First-principles data

clean GaAs(110) surface, etch step (*As)2(*AsBr)GaBr → the surface without it + GaBr(g) (GaBr leaving; once the site has reacted with 1 Br2), in-plane cell area of 1.35 nm² / r²SCAN+rVV10 (remark: a structure isn't fully relaxed; it's only for a move to another site; the saddle may be that of another motion; charges from the smooth valence density) / Bader charge of the reacting Ga atom at the transition state 0.70 e
a-HfO2 with OH coverage of 6.7 nm⁻², C atom (bonded to 2 H and 2 F) of intact adsorbed CH2F2, surface coverage 0.84 nm⁻² / r²SCAN ΔSCF on r²SCAN+rVV10 geometries (remark: its lab check passed, but had no case like this; one small patch, and a learned potential made the glass; less sure, as electrons probably drifted into a level that the hole pulls down) / core-level C 1s binding energy (from the vacuum level of the adsorbate-free surface, calibrated to one measured line) 294.92 eV
amorphous InGaZnO4 with 6.9 × 10¹⁴ OH groups/cm², reaction O-H* + SnCl4 → O-SnCl3* + HCl (first ligand exchange), simulation cell of area 1.16 nm² / r²SCAN+rVV10 (remark: not checked against measurements; one patch of a glass that a learned potential made) / adsorption energy before reaction (negative if bound) -2.13 eV
Br-terminated Si(100)-(2×1) (one Br per dimer atom), etch step (*Si)2SiBr2 + H2O(g) → (*Si)SiBr2(OH) + *SiH (H2O breaking the Si-Si back bond; once the site has reacted with 1 Br2), in-plane cell area of 1.18 nm² / r²SCAN+rVV10 (remark: not checked against measurements; includes the strain of a crowded layer; one ligand starts as a bridge to another atom; other bonds change too) / reaction energy (from the separated reactants to the product) -1.48 eV
gas-phase insertion of Ir(acac) into CH4 to form IrH(acac)(CH3), acac: acetylacetonate / CCSD(T)//ωB97X-D3(BJ) (remark: the same calculation in ωB97M-V missed its lab check on transition metals' reaction enthalpies) / reaction enthalpy at 298 K -154.7 kJ/mol
the aqueous cleavage of the Si-O bond of Si(NH2)3-OSiH3 (a cluster model of silicon oxynitride) by OH⁻ with N(CH3)4⁺, 3 further explicit waters, etchant at 1 mol/L, its parts already together, associative path / ωB97M-V/C-PCM//B3LYP-D4 (remark: this method missed its lab check) / Gibbs energy barrier at 25 °C (largest rise from the reactants or any minimum reached first) 58.0 kJ/mol / log10 of the Eyring rate per bond in s⁻¹ (25 °C, 1 mol/L of preassociated etchant) 2.6
H transfer from adsorbed SiH3Cl to the surface, leaving adsorbed SiH2Cl, on Si-terminated C54-TiSi2(111) already bearing 1.7 C6H6 per square nanometer, A = 1.82 nm² / harmonic transition-state theory on RPBE//rev-vdW-DF2 (remark: a pose with a barely broken bond is lower; an adsorbed state may be short-lived; the reactant is unbound in this method, so this means little) / log10 of the forward rate constant in s⁻¹ (200 °C) 12.0 / log10 of the forward rate constant in s⁻¹ (300 °C) 12.1 / log10 of the forward rate constant in s⁻¹ (400 °C) 12.2
A-lanthanum(III) oxide, Co_La center, charge +3, spin 5/2, about Cs symmetry, nucleus: O with 1 Co at 1.80 Å and 3 La at 2.59 to 2.75 Å, 1.8 Å from the atom with the most spin, mean of 2 alike / hybrid DFT (HSE06) (remark: a lower, rearranged state exists) / net p spin on the atom (in its PAW sphere) 0.368 electrons
elementary step CH3CH(CH3)OH* ⟶ CH3CH(CH2)OH* + H* on a Ru(0001) surface precovered with 4-isopropyltoluene at 0.6 nm⁻², 1.59 nm² cell, cymene: p-cymene / harmonic transition-state theory on optB88-vdW//rev-vdW-DF2 (remark: the same calculation in rev-vdW-DF2 missed its lab check on clean surfaces' barriers; may be too fast, as any rise to the separated fragments isn't counted) / log10 of the forward rate constant in s⁻¹ (200 °C) 5.0 / log10 of the forward rate constant in s⁻¹ (300 °C) 6.3 / log10 of the forward rate constant in s⁻¹ (400 °C) 7.2
amorphous phase of In-Ga-Zn-O with 3:1:1 cation stoichiometry, O atom (bonded to 2 In and 1 Zn; 3.83 Å from the defect) at an O vacancy holding one H (charge +1; as H on metal; the missing O was bonded to 3 In and 1 Zn; nearest metals In at 2.1 Å, In at 2.2 Å, Zn at 2.6 Å, In at 2.7 Å and Zn at 2.9 Å) / HSE06 on r²SCAN geometries (remark: such values missed their lab check; a learned potential made the glass) / quadrupole coupling C_Q of ¹⁷O 6.30 MHz
aqueous cleavage of the Si-O bond of Si(CH=CH2)(CH3)2-OSiH3 (a cluster model of a silylated oxide or low-k film) by acid hydrolysis with H3O⁺, extra explicit H2O: 3, etchant: 1 mol/L, pathway: direct, no adduct / ωB97M-V/C-PCM//B3LYP-D4 (remark: this method missed its lab check; the change with temperature is unreliable; probably too high, as the hydronium must stay beside the bond) / log10 of the Eyring rate per bond in s⁻¹ (80 °C, 1 mol/L of etchant) -3.2 / log10 of the Eyring rate per bond in s⁻¹ (160 °C, 1 mol/L of etchant) -1.6
zincite (zinc(II) oxide), (Na_Zn + N_O) complex, ground-state configuration in each charge state / DD-r²SCAN (remark: not checked against measurements) / relaxation volume (charge +2, Fermi level at the valence band top) 24.6 Å³ / relaxation volume (charge +2, Fermi level at the conduction band bottom) 29.5 Å³ / slope of the formation energy with tensile biaxial strain in the (001) plane (charge +2, Fermi level at the valence band top) -285 meV/% / slope of the formation energy with tensile strain under uniaxial stress along [100] (charge +2, Fermi level at the valence band top, minimum over orientations) -108 meV/% / slope of the formation energy with tensile strain under uniaxial stress along [100] (charge +2, Fermi level at the valence band top, maximum over orientations) -55 meV/%
substrate-free Hf0.5Zr0.5O2 film with a thickness of 6 cation layers, cut parallel to the (111) plane of the polar Pca21 crystal, polar axis c, Hf and Zr in alternate planes, with 1 × (OH⁻ added on the positive face and H⁺ added on the negative face), doped with 2 N for O and 1 O vacancy per 45 Å² cell, dopants in the middle layers / one-shot HSE06 on r²SCAN+rVV10 orbitals and geometries (remark: not checked against measurements; sensitive to the arrangement of H; the k-mesh can miss a band edge) / ionisation energy (polarization's positive face) 7.35 eV / ionisation energy (polarization's negative face) 6.60 eV / electron affinity (polarization's positive face) 2.20 eV / electron affinity (polarization's negative face) 1.46 eV / calculated band gap (counting any surface states) 5.15 eV
tetragonal BaTiO3 (space group P4mm), Pd on Ba's site, in the growth that favours it most, with chemical potentials relative to the elements of -0.08 eV for Pd and -5.78 eV for Ba / r²SCAN with HSE06 band edges (remark: the perfect host is probably unstable at 0 K; not checked against measurements) / formation energy with Fermi level at valence band top (charge +2) -0.35 eV / formation energy with Fermi level at valence band top (charge +1) 0.49 eV / formation energy with Fermi level at valence band top (charge 0) 1.60 eV / formation energy with Fermi level at valence band top (charge -1) 4.29 eV / formation energy with Fermi level at valence band top (charge -2) 7.12 eV / formation energy with Fermi level in mid gap 1.60 eV
β-PbF2 (111) surface, reaction PbBr2* → Pb vacancy + PbBr2(g) at a top Pb atom (originally bonded to 7 F), cell area 1.35 nm² / RPBE//r²SCAN+rVV10 (remark: not checked against measurements; may include a rearrangement of the surface; the vacancy's form may be peculiar to r2SCAN+rVV10) / desorption energy of the etch product 0.98 eV
interstitial H near the interface of Al2O3 on cation-terminated In0.5Ga0.5As(001), 7.3 Å into the In0.5Ga0.5As from interface 1, the upper cation-terminated (001) face of In0.5Ga0.5As against Al2O3, bonded to 1 As at charge +1, bonded to 1 Ga at charge -1 / DFT (r2SCAN) (remark: one site in one model; the same calculation in HSE06 missed its lab check) / effective correlation energy U (charge 0) -0.52 eV